First-principles data

- (Ca, Hf) co-doped layered hexagonal AlN with 8.33% Ca and 8.33% Hf on the cation sites, layers held flat, epitaxially strained to the (0001) plane of the wurtzite phase at +1% biaxial strain, single Al40Ca4Hf4N48 SQS: HSE06 on r²SCAN+rVV10 geometries (remark: this method missed its lab check) theoretical energy gap (counting any defect levels) 2.91 eV
- uncoated W2N(001) in the tetragonal β-Mo2N structure type, ordered monolayer of the amine C6H7N (R-NH2 → RNH2*, R = phenyl), coverage 3.64 molecules nm⁻², 2 per surface cell: rev-vdW-DF2 (remark: not checked against measurements; the uncoated surface has a lower, rebuilt form; a ring has leant over, and binds through its carbons) SAM formation energy per molecule vs the unfunctionalized surface and gas-phase precursor (negative if exothermic) -2.03 eV, area-normalized reaction energy with respect to the uncoated substrate and the vapor (negative values favorable) -7.4 eV/nm²
- polar orthorhombic (Pca21) Hf0.75Zr0.25O2 with Sc on 6.25% of the cation sites and compensating vacancies on 1.56% of the O sites, stress-free, one quasi-random Hf23Zr7Sc2O63 cell, lowest unconstrained path found for polarization reversal in 32 formula units: PBEsol (remark: not checked against measurements) barrier height for polarization switching 49.4 meV per formula unit
- anatase TiO2 supercell of 12 formula units containing 4 V substituted for Ti and 1 Ti vacancy, lowest in energy of the arrangements tried, cell shape and volume relaxed, space group P1, parent anatase cell axes with a ≤ b: LDA (remark: not checked against measurements; includes local shifts around the defects) average a-axis polar displacement of titanium atoms 0.010 angstrom, average polar shift of Ti in the b direction 0.009 angstrom, avg. Ti polar shift ∥ c 0.010 angstrom
- α-quartz SiO2(0001) with Si–O–Si bridges closing the surface and no hydroxyls, Al atom (bonded to O and 2 C, and to O of the surface) of intact adsorbed AlMe2(OiPr), adsorbed at a surface density of 0.70 × 10¹⁴ per cm²: PBEsol ΔSCF on r²SCAN+rVV10 geometries (remark: not checked against measurements) Al 2p3/2 XPS chemical shift with respect to Al bound to O and 2 C in gas-phase dimethylaluminium isopropoxide -0.14 eV
- non-crystalline Ga-Zn oxide of metal composition Ga:Zn = 1:1, Ga atom (bonded to 4 O; 3.14 Å from the defect) at interstitial H (charge -1; as H on metal; nearest metals Ga at 1.5 Å, Zn at 2.1 Å, Ga at 2.7 Å, Zn at 2.9 Å and Ga at 3.1 Å): r2SCAN (remark: not checked against measurements; a learned potential made the glass; usually not the lowest form at this charge; includes a lasting rearrangement of the glass; without the cell's charged background, about 0.2 eV higher per unit of positive charge; with the core hole its sign may differ) Ga 1s binding energy shift in the initial-state approximation, relative to the Ga mean in the pristine film -0.17 eV, initial-state Ga 1s core-level binding energy shift relative to the same atom in the defect-free structure -0.20 eV
- (111)B-oriented InAs with a clean 2×2 surface, neutral Sb atom on As's site, 1.92 nm² surface cell: r²SCAN+rVV10 mean length of the Sb atom's bonds to the host (in an adatom's place) 2.66 Å, mean length of the Sb atom's bonds to the host (in the top atomic layer (a site that bears an adatom)) 2.78 Å, mean Sb–host bond length, layer 1, threefold site 2.79 angstrom, average bond length between Sb in the third atomic layer and its host neighbors 2.80 angstrom, mean length of the Sb atom's bonds to the host in the fifth atomic layer 2.78 angstrom
- amorphous In-Ga oxide (In:Ga = 1:1), O atom (bonded to 1 In and 2 Ga at 1.90 to 2.13 Å), defect-free, quenched sample 8: LAK on r²SCAN geometries (remark: such values missed their lab check; a learned potential made the glass) NQCC C_Q for ¹⁷O 4.00 MHz